SCAN run on K2MgZrSe3S (space group #1) finished: computed E_gap = 1.21 eV
B3LYP run on chalcopyrite CuAlTe2, (001) plane strained biaxially by +3% finished: computed E_gap = 2.34 eV [expt.: unstrained CuAlTe2 (I-42d): band gap = 2.06 eV]
LDA run on Kr (space group P63/mmc), at 8 GPa finished: computed E_gap = 7.21 eV [expt.: Kr (solid, Fm-3m) at ambient pressure: band gap = 11.7 eV]
HSE06 run on lead mercury zinc telluride (PbHg2ZnTe4) (space group #160) finished: computed E_gap = 0.84 eV
HSE06 run on Ti-Cr compound Ti2Cr (space group #139), (001) plane strained biaxially by -1.5% finished: computed E_gap = 0.00 eV
LC-ωPBE run on Ag2TeCl6 (space group #148), (11-20) plane strained biaxially by +0.5% finished: computed E_gap = 8.08 eV
DD-RSH-CAM run on C5H8F4N2O (space group #15), external pressure of 2 GPa finished: computed E_gap = 9.84 eV
HSE06 run on SrCaLa2Ag2Te6 (space group #6) finished: computed E_gap = 1.39 eV
r²SCAN run on Cs2RhF5 (space group P4/mmm) finished: computed E_gap = 0.69 eV
r²SCAN run on Ag9NTe3 (space group #221) finished: computed E_gap = 0.00 eV
PBEsol run on Mg2Cd3S3Se2 (space group Imm2), +1% uniaxial strain along [001], other dimensions held finished: computed E_gap = 1.28 eV
GLLB-SC run on Sn3GeO8 (space group #71), -2.4% biaxial strain parallel to (001), zero out-of-plane strain finished: computed E_gap = 3.89 eV
HSE06 run on Sc6SnGeS4 (space group #12) finished: computed E_gap = 0.00 eV
optB88-vdW run on BaAg2GeSe3S (space group #8) (remark: doubtful: the gap is so narrow that the bands may be crossed or inverted) finished: computed E_gap = 0.13 eV
HSE06 run on BeZn3TeS3 (space group #44), Cm chemical order, 42% hetero-pairs finished: computed E_gap = 2.20 eV
PBEsol run on cesium rubidium manganese oxide (Cs2RbMnO4) (space group #44), uud spin arrangement finished: computed E_gap = 1.29 eV
HSE06 run on AuInGeSe4 (space group I-4), on the lattice of AgInGeSe4 finished: computed E_gap = 1.39 eV
r²SCAN run on indium gallium arsenide (InGaAs2) (space group #156), (10-10) plane strained biaxially by +1.6% finished: computed E_gap = 0.00 eV [expt.: Ga0.5In0.5As (alloy, F-43m): band gap = 0.72 eV (polycrystal, 300 K, direct, n = 5e16 to 2.5e18 cm-3, photoconductivity)]
OFR2 run on Bi2Te3-type In2Te3 (space group #166), +0.75% axial strain in the [11-20] direction finished: computed E_gap = 0.00 eV [expt.: unstrained In2Te3 (α, cubic, F-43m): band gap = 1.02 eV]
HSE06+D3(BJ) run on SO3 (space group #114), external pressure of 1 GPa finished: computed E_gap = 7.63 eV
PBE0 run on strontium cobalt hydride (Sr2CoH5) (space group #107) finished: computed E_gap = 1.57 eV
r²SCAN run on Sc-Ag-Al compound Sc5Ag4Al (space group #123) finished: computed E_gap = 0.00 eV
LAK run on lanthanum vanadium aluminum oxide (La2VAlO6) (space group #123) finished: computed E_gap = 0.00 eV
BEEF-vdW run on Ni-Sn compound NiSn2 (space group #69) finished: computed E_gap = 0.00 eV
evGW@r2SCAN run on orthorhombic BaSi2 (space group #62) finished: computed E_gap = 1.54 eV [expt.: band gap = 1.3 eV (orthorhombic BaSi2 type, 300 K, indirect)]
r²SCAN run on Ba3RhC3N3 (space group #176), external pressure of 4 GPa finished: computed E_gap = 0.56 eV
vdW-DF run on ZrPd2O6 (space group P-31m) finished: computed E_gap = 0.91 eV
optPBE-vdW run on Mg-Pt-Ga compound MgPt4Ga3 (space group #166), external pressure of 8 GPa finished: computed E_gap = 0.00 eV
HSE06 run on Li4Sr4Bi3Sb (space group I4mm), -0.75% uniaxial strain along [100] finished: computed E_gap = 1.19 eV
mBEEF run on cadmium magnesium selenide (Cd3Mg2Se5) (space group #44) finished: computed E_gap = 2.05 eV
AM05 run on LuZrN2 (space group P4/mmm) finished: computed E_gap = 0.00 eV
HSE06 run on CuFeBi (space group P4/nmm), -0.8% uniaxial strain along [001] finished: computed E_gap = 0.00 eV